DFT results

According to r2SCAN+rVV10, the reaction N-H* + HfCl4 → N-HfCl3* + HCl at a full inhibitor layer of trichloro(propyl)silane (bound by Si(nPr)Cl3 + H* → SiC3H7Cl2* + HCl; 2.6 per nm²), less one molecule per cell, on a-Si3N4 with an areal density of 4.3 per nm² for NH2 and 4.3 per nm² for NH (simulation cell cross-section 1.16 nm²) (remark: not checked against measurements; an unconfirmed saddle; its edge-sharing tetrahedra may be unusually reactive; one patch of a glass that a learned potential made; the slab has a lower form) has an ETS − E(separated reactants) of 1.03 eV, an activation barrier relative to the adsorbed state of 1.57 eV and an inhibitor-induced shift in transition-state energy (inhibited minus uninhibited surface, each at its best site) of 2.32 eV. At the r2SCAN+rVV10 level, the reaction O-[C3H9Si]* + Hf(OtBu)4 → O-Hf(OtBu)3* + [C3H9Si]OtBu (Hf(OtBu)4 = tetrakis(tert-butoxo)hafnium) at a full inhibitor layer of (dimethylamino)trimethylsilane (bound by SiMe3(NMe2) + H* → SiC3H9* + C2H7N; 2.8 per nm²), less one molecule per cell, on amorphous SiO2 surface with an OH density of 4.1 nm⁻² (simulation cell cross-section 1.45 nm²) (remark: not checked against measurements; one patch of a glass that a learned potential made; the slab has a lower form) shows an ETS − E(separated reactants) of 2.00 eV, an activation barrier relative to the adsorbed state of 2.95 eV, a ΔE, separated reactants → adsorbed products of 1.41 eV and a reaction energy between isolated reactants and isolated products of -0.04 eV. According to optB88-vdW//r2SCAN+rVV10, the reaction MoOF4 → MoF4* + O* at a full inhibitor layer of bis(dimethylamino)dimethylsilane (bound by SiMe2(NMe2)2 → SiC4H12N* + C2H6N*; 1.3 per nm²), less one molecule per cell, on bare W(110) surface (simulation cell cross-section 1.48 nm²) (remark: not checked against measurements) has an ETS − E(separated reactants) of -4.04 eV, an inhibitor-induced shift in transition-state energy (inhibited minus uninhibited surface, each at its best site) of -0.40 eV and a ΔE, separated reactants → adsorbed products of -4.80 eV. According to HSE06-D3(BJ)//r2SCAN+rVV10, the reaction F* + aniline → NHPh* + HF on amorphous Al2O3 surface with 7.2 F atoms per nm² (simulation cell cross-section 1.11 nm²) (remark: r2SCAN+rVV10 missed its lab check on barriers; one patch of a glass that a learned potential made; the slab has a lower form) has an ETS − E(separated reactants) of 0.13 eV.